Calculated properties

gaseous TiCl3(hmds), name: (bis(trimethylsilyl)amido)trichlorotitanium by G0W0@ωB97X-D3(BJ)//ωB97X-D3(BJ) (remark: not checked against measurements) -> BE of occupied level 1 (levels counted from the highest, degeneracies grouped) 9.9 eV, BE of occupied level 2 (levels counted from the highest, degeneracies grouped) 11.0 eV, BE of occupied level 3 (levels counted from the highest, degeneracies grouped) 11.1 eV, BE of occupied level 4 (levels counted from the highest, degeneracies grouped) 11.3 eV, BE of occupied level 5 (levels counted from the highest, degeneracies grouped) 11.4 eV, BE of occupied level 6 (levels counted from the highest, degeneracies grouped) 12.0 eV
gaseous CrI3, name: chromium triiodide by G0W0@ωB97X-D3(BJ)//ωB97X-D3(BJ) (remark: not checked against measurements) -> BE of occupied level 1 (levels counted from the highest, degeneracies grouped) 9.4 eV, BE of occupied level 2 (levels counted from the highest, degeneracies grouped) 9.4 eV, BE of occupied level 3 (levels counted from the highest, degeneracies grouped) 9.7 eV, BE of occupied level 4 (levels counted from the highest, degeneracies grouped) 10.2 eV, BE of occupied level 5 (levels counted from the highest, degeneracies grouped) 10.5 eV, BE of occupied level 6 (levels counted from the highest, degeneracies grouped) 10.5 eV
gaseous Hf(NH2)(NMe2)2, name: amidobis(dimethylamido)hafnium by G0W0@ωB97X-D3(BJ)//ωB97X-D3(BJ) (remark: not checked against measurements) -> BE of occupied level 1 (levels counted from the highest, degeneracies grouped) 5.6 eV, BE of occupied level 2 (levels counted from the highest, degeneracies grouped) 8.2 eV, BE of occupied level 3 (levels counted from the highest, degeneracies grouped) 8.5 eV, BE of occupied level 4 (levels counted from the highest, degeneracies grouped) 9.4 eV, BE of occupied level 5 (levels counted from the highest, degeneracies grouped) 11.0 eV, BE of occupied level 6 (levels counted from the highest, degeneracies grouped) 11.2 eV
gaseous BCl2(AsH3), name: (arsine)dichloroboron by G0W0@ωB97X-D3(BJ)//ωB97X-D3(BJ) (remark: not checked against measurements) -> BE of occupied level 1 (levels counted from the highest, degeneracies grouped) 6.6 eV, BE of occupied level 2 (levels counted from the highest, degeneracies grouped) 11.1 eV, BE of occupied level 3 (levels counted from the highest, degeneracies grouped) 11.3 eV, BE of occupied level 4 (levels counted from the highest, degeneracies grouped) 11.6 eV, BE of occupied level 5 (levels counted from the highest, degeneracies grouped) 12.2 eV, BE of occupied level 6 (levels counted from the highest, degeneracies grouped) 12.7 eV